DFT results

[HSE06] near-interfacial V_O center in the SiO2 (amorphous)/β-Ga2O3(-201) stack, 0.9 Å into the β-Ga2O3 layer from interface 2, site with 3 gallium neighbours (remark: one site in one model; a metastable level; this method missed its lab check; includes rebonding): vertical level above valence band of β-Ga2O3 (charge +1 to 0) = 3.59 eV, reorganization energy in the final charge state, q = +1 → 0 = 1.68 eV, vertical level above valence band of β-Ga2O3 (charge 0 to +1) = 0.64 eV, reorganization energy in the final charge state, q = 0 → +1 = 1.27 eV, mass-weighted displacement ΔQ between charge states +1 and 0 = 5.3 amu^½ Å